{"compound": "La2PbSnSe6", "space_group": "I4/m, tetragonal", "method": "DFT-PBE", "crystal density [g/cc]": 5.986, "mean nearest-neighbor separation [angstrom]": 2.770, "unit-cell parameter a [angstrom]": 7.428, "c lattice constant [angstrom]": 10.84, "average Se-site bond length (first coordination sphere) [angstrom]": 2.668}
{"compound": "Y5Al3O12", "space_group": "P-1", "method": "DFT-PBE", "crystal density [g/cc]": 5.186, "mean nearest-neighbor separation [angstrom]": 1.997, "unit-cell parameter a [angstrom]": 5.301, "lattice parameter b [angstrom]": 5.568, "c lattice constant [angstrom]": 7.786, "average Y-site bond length (first coordination sphere) [angstrom]": 2.328}
{"compound": "Pb2SnZn2S5", "space_group": "R3m", "method": "DFT-PBEsol", "crystal density [g/cc]": 6.470, "mean nearest-neighbor separation [angstrom]": 2.669, "unit-cell parameter a [angstrom]": 3.876, "c lattice constant [angstrom]": 48.77, "average distance from the Zn site to its 6 nearest neighbors [angstrom]": 2.596}
{"compound": "NiAl", "space_group": "P-6m2, hexagonal", "measured": "NiAl (Pm-3m): density 5.86 g/cm³", "method": "DFT-PBE", "crystal density [g/cc]": 5.649, "mean nearest-neighbor separation [angstrom]": 2.486, "unit-cell parameter a [angstrom]": 2.761, "c lattice constant [angstrom]": 3.816, "average distance from the Ni site to its 12 nearest neighbors [angstrom]": 2.623}